Crystal, Space group, Case, Method, Remark, Result
Mn-Fe-Co compound Mn3Fe2Co3, No. 25, -, DFT-HSE06, -, electronic density of states near the Fermi level (within about 0.4 eV) 0.364 states/eV per atom; spin polarization near EF -10.01 %; largest single-site spin moment (m_max) 3.551 μB
TiTa3SSe7, Pm, -, rev-vdW-DF2, -, electronic density of states near the Fermi level (within about 0.4 eV) 0.656 states/eV per atom
C20H20F6O4PS12, No. 2, under 0.5 GPa pressure, PBEsol+D3, -, electronic density of states near the Fermi level (within about 0.4 eV) 0.067 states/eV per atom
Ta2Nb4As3Bi3, No. 8, -, SOGGA, -, electronic density of states near the Fermi level (within about 0.4 eV) 0.433 states/eV per atom
V-Co-Au-Ni compound V2CoAuNi8, No. 115, -, DFT-PBEsol, -, electronic density of states near the Fermi level (within about 0.4 eV) 1.106 states/eV per atom; spin polarization near EF -25.34 %; largest single-site spin moment (m_max) 1.523 μB
Sc4CSeS2, Fmmm, -, r2SCAN+D3(BJ)-ATM, -, electronic density of states near the Fermi level (within about 0.4 eV) 0.353 states/eV per atom
Mn-Os-Co-Ga compound MnOsCo6Ga4, No. 139, -, DFT-r2SCAN, doubtful, electronic density of states near the Fermi level (within about 0.4 eV) 0.751 states/eV per atom; spin polarization near EF -7.85 %; largest single-site spin moment (m_max) 3.136 μB
Zr-Fe-Cd compound Zr6FeCd5, No. 71, under 2 GPa pressure, DFT-r2SCAN, -, electronic density of states near the Fermi level (within about 0.4 eV) 0.675 states/eV per atom
calcium cerium palladium arsenide (CaCePd2As2), No. 51, -, DFT-r2SCAN, -, electronic density of states near the Fermi level (within about 0.4 eV) 0.557 states/eV per atom; spin polarization near EF 40.34 %; largest single-site spin moment (m_max) 0.747 μB
Ti-Ru-Pd compound Ti8Ru3Pd, No. 123, -, BLYP, -, electronic density of states near the Fermi level (within about 0.4 eV) 0.863 states/eV per atom
PtCo5Al6, Cmmm, -, DFT-r2SCAN, -, electronic density of states near the Fermi level (within about 0.4 eV) 0.376 states/eV per atom; spin polarization near EF 39.03 %; largest single-site spin moment (m_max) 0.745 μB
Ag-Au-Cu compound AgAuCu4, No. 12, "-1.5% [010] uniaxial strain, lateral dimensions fixed", DFT-PBEsol, -, "electronic density of states near the Fermi level (within about 0.4 eV) 0.280 states/eV per atom; strain energy 1.823 meV/atom; σ (uniaxial, tension positive) -2.873 GPa"
Nb-W-Mo compound NbW5Mo2, No. 131, -, r2SCAN+rVV10, -, electronic density of states near the Fermi level (within about 0.4 eV) 0.422 states/eV per atom
platinum niobium sulfide (PtNb2S6), No. 2, ordered P-1 structure, rev-vdW-DF2, -, electronic density of states near the Fermi level (within about 0.4 eV) 0.398 states/eV per atom
RuCo2PtRh2Al6, No. 25, -, TM, -, electronic density of states near the Fermi level (within about 0.4 eV) 0.343 states/eV per atom
Ir-Co-Ni-Al compound IrCoNi4Al6, No. 107, -, DFT (LDA), -, electronic density of states near the Fermi level (within about 0.4 eV) 0.489 states/eV per atom